Within DFT (LDA), Na₂HgBr₂Cl₂ (space group Cmmm) (remark: doubtful: it includes the strain energy of another functional's geometry) is found to have an energy of mixing from Na2HgBr4 and Na2HgCl4 in the Cmmm structure of -16.58 meV/atom.